Computed values

Crystal & Case & Functional & Remark & Result \\
\hline
formation of SiH3* and H* from SiH4* on the Mo(110) slab with Cp preadsorbed at a surface density of 2.3 nm⁻² & 1.75 nm² surface supercell & harmonic transition-state theory on r²SCAN+rVV10//rev-vdW-DF2 & the same calculation in rev-vdW-DF2 missed its lab check on clean surfaces' barriers; an adsorbed state may be short-lived; it may split as it lands & lg(k_fwd/s⁻¹) at 200 °C 12.8; lg(k_fwd/s⁻¹) at 300 °C 12.9; lg(k_fwd/s⁻¹) at 400 °C 12.9 \\
reaction Rh(C2H4)2(acac)* + O* → Rh(CH3C(O)CHC(CH2)O)(C2H4)2* + OH* on Rh(111) precovered with 7.6 O per nm² & 1.57 nm² cell, acac: acetylacetonate & harmonic transition-state theory on rev-vdW-DF2 & this method missed its lab check on clean surfaces' barriers; the layer has a lower arrangement that the search missed; the layer rearranges into a higher form than its reference, and a lower one may exist; the search may have missed a lower arrangement of the layer; may be too fast, as any rise to the separated fragments isn't counted & log10 of the forward rate constant in s⁻¹ at 200 °C, per site at unit coverages 0.0; log10 of the forward rate constant in s⁻¹ at 300 °C, per site at unit coverages 2.0; log10 of the forward rate constant in s⁻¹ at 400 °C, per site at unit coverages 3.4 \\